Calculated properties

Task: estimate the r²SCAN result for Cu2Al2SeS3 in C2.
Answer: elastic constant (C11) 134 GPa, elastic constant (C12) 69.6 GPa, elastic constant (C13) 51.7 GPa, elastic constant (C22) 114 GPa, elastic constant (C23) 67.0 GPa and elastic constant (C33) 132 GPa